{"formula": "orthorhombic Mo4Te3", "sg": "Pmm2", "xc": "r2SCAN+rVV10", "mean atomic volume [A^3/atom]": 22.2}
{"formula": "RbNaCoMnSe3", "sg": "Cm", "xc": "r²SCAN", "mean atomic volume [A^3/atom]": 26.9}
{"formula": "tetragonal InMo2Ti", "sg": "P4/nmm", "xc": "r²SCAN", "mean atomic volume [A^3/atom]": 18.3}
{"formula": "SnV2O5", "sg": "Cmcm", "xc": "r2SCAN+U+rVV10", "mean atomic volume [A^3/atom]": 12.2}